First-principles data

r²SCAN+rVV10 gives rock-salt MgO with 1 Cd for Mg in 16 formula units (stress-free, space group Im-3m) (remark: not checked against measurements) an effective coordination number of Cd of 6, a largest displacement of Cd from its ideal site of 0.00 Å and a largest displacement of O from its ideal site of 0.11 Å.